{"compound": "Mg3O2", "space_group": "P3m1", "method": "r2SCAN", "density [g/cm³]": 2.29, "formation energy ΔEcp relative to the most competing phases [meV atom⁻¹]": 282, "cohesive energy [eV per atom]": 4.26, "total density of states (TDOS) at EF [per eV per atom]": 0.11}
{"compound": "Zr2OSe3", "space_group": "P2_1/m", "method": "r2SCAN+rVV10", "density [g/cm³]": 5.97, "formation energy ΔEcp relative to the most competing phases [meV atom⁻¹]": 129, "cohesive energy [eV per atom]": 5.82}
{"compound": "Br2O5", "space_group": "P21/c", "method": "r2SCAN+rVV10", "density [g/cm³]": 3.62, "formation energy ΔEcp relative to the most competing phases [meV atom⁻¹]": 367, "cohesive energy [eV per atom]": 2.14}
{"compound": "Sc2GaTiO6", "space_group": "Pna2_1", "method": "r2SCAN+U", "density [g/cm³]": 4.34, "formation energy ΔEcp relative to the most competing phases [meV atom⁻¹]": 31}
{"compound": "Sr9LaNi5O20", "space_group": "Cmmm", "method": "r2SCAN", "density [g/cm³]": 5.74, "formation energy ΔEcp relative to the most competing phases [meV atom⁻¹]": 36, "cohesive energy [eV per atom]": 5.15, "total density of states (TDOS) at EF [per eV per atom]": 0.32}
{"compound": "BaGa2MoS6", "space_group": "P2_1", "method": "r2SCAN", "density [g/cm³]": 3.69, "formation energy ΔEcp relative to the most competing phases [meV atom⁻¹]": 50, "cohesive energy [eV per atom]": 4.33}
{"compound": "Ca5Sb3", "space_group": "P63/mcm", "method": "r2SCAN+rVV10", "density [g/cm³]": 3.85, "formation energy ΔEcp relative to the most competing phases [meV atom⁻¹]": 9, "cohesive energy [eV per atom]": 3.62, "total density of states (TDOS) at EF [per eV per atom]": 0.09}
{"compound": "Zn4TiO5", "space_group": "Pmn21", "method": "r2SCAN+U", "density [g/cm³]": 5.61, "formation energy ΔEcp relative to the most competing phases [meV atom⁻¹]": 49, "total density of states (TDOS) at EF [per eV per atom]": 0.03}
{"compound": "Sr5GeP2", "space_group": "C2", "method": "r2SCAN", "density [g/cm³]": 3.67, "formation energy ΔEcp relative to the most competing phases [meV atom⁻¹]": 13, "cohesive energy [eV per atom]": 3.47}
{"compound": "GeS4", "space_group": "C2/c", "system": "NSP calculation", "method": "r2SCAN+rVV10", "density [g/cm³]": 2.68, "cohesive energy [eV per atom]": 3.47}
{"compound": "Ta2Se", "space_group": "P4/nmm", "system": "NSP calculation", "method": "r2SCAN+rVV10", "density [g/cm³]": 12.94, "cohesive energy [eV per atom]": 7.00, "total density of states (TDOS) at EF [per eV per atom]": 0.621}
{"compound": "CuOsO3", "space_group": "C2/m", "method": "r2SCAN+U", "density [g/cm³]": 7.13, "formation energy ΔEcp relative to the most competing phases [meV atom⁻¹]": 123}
{"compound": "NiZrF7", "space_group": "P21/c", "method": "r2SCAN+U+rVV10", "density [g/cm³]": 4.39, "formation energy ΔEcp relative to the most competing phases [meV atom⁻¹]": 39}
{"compound": "VF3", "space_group": "R-3c", "experimental value": "density = 3.363 g/cm³ (292 K)", "method": "r2SCAN+U", "density [g/cm³]": 3.58}
{"compound": "GaSnTaO6", "space_group": "P21/c", "method": "r2SCAN+rVV10", "density [g/cm³]": 7.82, "cohesive energy [eV per atom]": 5.99}
{"compound": "TaMoCo4Zn2", "space_group": "P4/mmm", "method": "r2SCAN", "density [g/cm³]": 10.55, "formation energy ΔEcp relative to the most competing phases [meV atom⁻¹]": 35, "cohesive energy [eV per atom]": 4.52, "total density of states (TDOS) at EF [per eV per atom]": 0.26}
{"compound": "YNiSi", "space_group": "P-6m2", "method": "PBEsol", "density [g/cm³]": 5.61, "formation energy ΔEcp relative to the most competing phases [meV atom⁻¹]": 46, "total density of states (TDOS) at EF [per eV per atom]": 0.81}
{"compound": "LiNi4O8", "space_group": "F-43m", "method": "r2SCAN", "density [g/cm³]": 4.92, "formation energy ΔEcp relative to the most competing phases [meV atom⁻¹]": 20, "cohesive energy [eV per atom]": 4.42, "total density of states (TDOS) at EF [per eV per atom]": 0.51}
{"compound": "La5CuTi2O7S5", "space_group": "Pmm2", "method": "r2SCAN", "density [g/cm³]": 5.19, "formation energy ΔEcp relative to the most competing phases [meV atom⁻¹]": 157, "cohesive energy [eV per atom]": 6.22, "total density of states (TDOS) at EF [per eV per atom]": 0.26}
{"compound": "Ag2Mg2SiO5", "space_group": "Ama2", "method": "r2SCAN", "density [g/cm³]": 4.85, "formation energy ΔEcp relative to the most competing phases [meV atom⁻¹]": 27, "cohesive energy [eV per atom]": 4.98}
{"compound": "W2GaSi2", "space_group": "P4/nmm", "system": "no spin", "method": "r2SCAN", "density [g/cm³]": 11.56, "cohesive energy [eV per atom]": 5.76, "total density of states (TDOS) at EF [per eV per atom]": 0.299}
{"compound": "Y2Mn2O5", "space_group": "P-3m1", "method": "r2SCAN+U", "density [g/cm³]": 5.12, "formation energy ΔEcp relative to the most competing phases [meV atom⁻¹]": 72}
{"compound": "CsCaCl3F18", "space_group": "P3", "method": "r2SCAN", "density [g/cm³]": 2.55, "formation energy ΔEcp relative to the most competing phases [meV atom⁻¹]": 63, "cohesive energy [eV per atom]": 2.26}
{"compound": "V5Ru2Pt3", "space_group": "P2/m", "method": "r2SCAN", "density [g/cm³]": 12.38, "formation energy ΔEcp relative to the most competing phases [meV atom⁻¹]": 35, "cohesive energy [eV per atom]": 5.80, "total density of states (TDOS) at EF [per eV per atom]": 0.51}
{"compound": "Mn2NiPtSi2", "space_group": "Pmc21", "method": "r2SCAN", "density [g/cm³]": 8.81, "formation energy ΔEcp relative to the most competing phases [meV atom⁻¹]": 7, "cohesive energy [eV per atom]": 4.94, "total density of states (TDOS) at EF [per eV per atom]": 0.32}
{"compound": "Ac2CoN2", "space_group": "I4/mmm", "method": "PBEsol", "density [g/cm³]": 9.78, "formation energy ΔEcp relative to the most competing phases [meV atom⁻¹]": -17, "total density of states (TDOS) at EF [per eV per atom]": 0.54}
{"compound": "GaSnTaS5", "space_group": "P1", "method": "r2SCAN+rVV10", "density [g/cm³]": 4.87, "formation energy ΔEcp relative to the most competing phases [meV atom⁻¹]": 46, "cohesive energy [eV per atom]": 4.61, "total density of states (TDOS) at EF [per eV per atom]": 0.18}
{"compound": "CaMnAl2O6", "space_group": "P3_112", "method": "r2SCAN+U", "density [g/cm³]": 3.57, "formation energy ΔEcp relative to the most competing phases [meV atom⁻¹]": 10}
{"compound": "calcite-type FeBO3", "space_group": "R-3c", "experimental value": "density = 4.28 g/cm³ (trigonal, 298 K, X-ray density)", "method": "r2SCAN+U", "density [g/cm³]": 4.23, "formation energy ΔEcp relative to the most competing phases [meV atom⁻¹]": -20}
{"compound": "Ni3Mo8N12", "space_group": "C2/m", "method": "r2SCAN", "density [g/cm³]": 8.05, "formation energy ΔEcp relative to the most competing phases [meV atom⁻¹]": 54, "cohesive energy [eV per atom]": 5.47, "total density of states (TDOS) at EF [per eV per atom]": 0.16}
{"compound": "FeMoF7", "space_group": "Imma", "method": "r2SCAN+U", "density [g/cm³]": 3.42, "formation energy ΔEcp relative to the most competing phases [meV atom⁻¹]": 43}
{"compound": "Ti2TaO6", "space_group": "C2/m", "method": "r2SCAN+U", "density [g/cm³]": 6.42, "formation energy ΔEcp relative to the most competing phases [meV atom⁻¹]": 48}